Compound; Case; Functional; Remark; Vertical emission energy if radiative (electron capture at charge +1) [eV]; Vertical photoionization energy (electron release from charge 0) [eV]
monoclinic HfO2; substitutional Hg on the Hf site, M_tot = 1 μ_B at q = +1, M_tot = 0 μ_B at q = 0; HSE06; such energies were too low in their lab check; 3.41; 5.53